First-principles data

[DFT (r2SCAN)] Al2CuPt2CrTi2 [P-4m2]: mean Bader charge (Ti) = 1.43 e, mean Bader charge (Cr) = -0.19 e, mean Bader charge (Pt) = -2.77 e, mean Bader charge (Cu) = -0.62 e, mean Bader charge (Al) = 1.75 e
[DFT (r2SCAN)] RhNiCeSi2 [P4/nmm]: mean Bader charge (Ce) = 1.54 e, mean Bader charge (Ni) = -0.85 e, mean Bader charge (Rh) = -0.96 e, mean Bader charge (Si) = 0.13 e
[DFT (r2SCAN)] IrCa3Sr [C2/m]: mean Bader charge (Sr) = 1.01 e, mean Bader charge (Ca) = 0.82 e, mean Bader charge (Ir) = -3.39 e
[DFT (r2SCAN)] Hf4PSe5 [C2/m]: mean Bader charge (Hf) = 1.91 e, mean Bader charge (P) = -2.06 e, mean Bader charge (Se) = -1.11 e